First-principles data

Calculations on the etch step (*O)Si(CH3)3 + HF(g) + H2O(g) → (*O)SiF(CH3)2 + CH4(g) + H2O(g) (HF replacing CH3, with H2O as the proton's relay) on silylated alpha-cristobalite SiO2 (101) surface, 2.4 O-SiMe3 and 2.4 OH per square nanometer (1.63 nm² cell) with transition-state theory on HSE06-D3(BJ)//r²SCAN+rVV10 (remark: r2SCAN+rVV10 missed its lab check on barriers; a higher saddle may lie on the way) yield a log10 of the rate constant (s⁻¹) from the adsorbed state at 25 °C of -30.5, a log10 of the rate constant (s⁻¹) from the adsorbed state at 250 °C of -12.2 and a log10 of the rate constant (s⁻¹) from the adsorbed state at 600 °C of -2.5.